First-principles data

crystal  space group  system  expt.  method  remark  result
AuAsS  #8  -  -  LDA  doubtful: it relaxed to a cell whose proportions differ from the given one's by over 8%  density of states within about 0.2 eV of the Fermi level 0.382 states/eV per atom
Na7LiO4  #44  -  -  MACE-MPA-0+D3(BJ) (machine-learned potential)  -  volume 15.1 Å³ per atom
ScGe2  Cmcm  -1% biaxial strain in the (001) plane  -  PBEsol  -  density of states within about 0.2 eV of the Fermi level 0.370 states/eV per atom; energy relative to the unstrained cell 1.931 meV/atom; mean in-plane stress, positive in tension -1.794 GPa
AuPdIn  #12  -  -  SG4  -  formation energy -0.37 eV per atom
KBiTe2  #160  at 3 GPa  -  PBEsol  -  lowest optical phonon at the zone centre (negative if imaginary) 78.89 cm⁻¹; mean electronic relative permittivity 11.95; long-wavelength refractive index (mean over directions) 3.457
Mg3ZnGe2O8  #166  -  -  PBEsol  without LO-TO splitting  highest zone-center phonon frequency 742 cm⁻¹
TiHfTaGe6  P2  at 1.5 GPa  -  PBEsol  -  lowest optical phonon at the zone centre (negative if imaginary) 82.69 cm⁻¹
InAuAs2  #10  -  -  HSE03  doubtful  mean Fermi velocity 6.883 10⁵ m/s
FePd3  P4/mmm  -  FePd3 (Pm-3m): band gap 0 eV (a metal, no gap)  r2SCAN  -  calculated band gap 0.00 eV
Cu4TiTe4  I-42m  at 8 GPa  -  DSH  -  calculated smallest direct gap 2.014 eV
Nb3Ru  Fm-3m  -  -  PBEsol+DMFT  -  largest lasting moment of a d shell in the paramagnet 0.083 μB; largest instantaneous moment of a d shell 1.726 μB; mass enhancement of the quasiparticles 1.116
gallium oxide  #160  -  Ga2O3 (β, C2/m): smallest direct gap 4.9 eV (ARPES)  HSE06  -  calculated smallest direct gap 3.723 eV
MnZn2CoSe4  #111  -  -  r2SCAN  -  mean distance from Zn to its 4 nearest neighbours 2.507 Å
CsRb2ReO4  #82  +2.4% biaxial strain parallel to (001), zero out-of-plane strain  -  r2SCAN  -  calculated band gap 2.37 eV
ScCu5  #216  -  -  SCAN+rVV10  -  formation energy -0.19 eV per atom
NaAlPoTe  #46  -  -  PBEsol  -  highest zone-centre vibration of the computed cell 318.0 cm⁻¹; energy of mixing from NaAlPo2 and NaAlTe2 in the I4/mcm structure 3.247 meV/atom